compound & space group & case & method & remark & conduction-band effective mass [m0] & expt. \\
\hline
InAlPSb & No. 26 & - & MS2 & doubtful & 0.28 & - \\
Al6Se5S & P3m1 & - & r2SCAN+D4 & - & 0.50 & - \\
Rb2ScSbSe4 & No. 10 & - & PBEsol & - & 0.33 & - \\
Rh2BiAsS2 & P21 & - & mBJ & doubtful & 0.92 & - \\
RbSr2BiO5 & No. 71 & - & LAK & - & 0.57 & - \\
CuVF6 & R-3 & - & r2SCAN & doubtful & 1.43 & - \\
NaHg2GaSe3S & No. 8 & - & PBEsol & - & 0.06 & - \\
Cd3Zn3Se5Te & P3m1 & - & LDA+U & - & 0.07 & - \\
MgCd3SeTe3 & No. 160 & - & r2SCAN & - & 0.12 & - \\
Pb2ScBiO6 & No. 225 & - & r2SCAN & - & 0.44 & - \\
La5AgS8 & No. 82 & (100) biaxial strain, ε = +1.6% & r2SCAN & - & 0.86 & - \\
InAlTeSe2 & No. 8 & - & rVV10 & doubtful: the gap is so narrow that the bands may be inverted & 0.10 & - \\
ilmenite-type CaSnO3 & - & [0001], [1-100] shear strain component = +2.25% & LMBJ & - & 0.54 & - \\
RbCrSe2O8 & P-3 & on the lattice of RbCrS2O8 & mBJ & doubtful & 3.69 & - \\
C17H10N5O8Se4 & P-1 & - & mTASK & doubtful & 5.73 & - \\
Cd6S2SeTe3 & No. 8 & +2% biaxial strain parallel to (001), zero out-of-plane strain & AM05 & - & 0.06 & - \\
chalcopyrite CdSnP2 & I-42d & +2% biaxial strain in the (100) plane, other dimensions held & PBEsol & doubtful: the gap is so narrow that the bands may be inverted & 0.02 & unstrained CdSnP2 (chalcopyrite, I-42d): electron mass 0.036 m_e (300 K) \\
Na2AuGaF6 & No. 12 & - & PBEsol & - & 0.83 & - \\
TlPbI2Br & No. 47 & P = 1.5 GPa & PBEsol & doubtful & 0.49 & - \\
C8H4N2 & No. 14 & - & r2SCAN+D3(BJ) & - & 2.33 & - \\
Sc2In2AlN5 & No. 160 & - & r2SCAN & - & 0.46 & - \\
Na3TeF & No. 221 & - & r2SCAN & doubtful: differences from other cells or methods may come from unequal k-meshes, smearings or other settings & 0.26 & - \\
Sr2Ca4SeTe5 & No. 12 & -2% [010] uniaxial strain & PBEsol & doubtful & 0.34 & - \\
PbZnSSe & No. 186 & - & GLLB-SC & - & 0.46 & - \\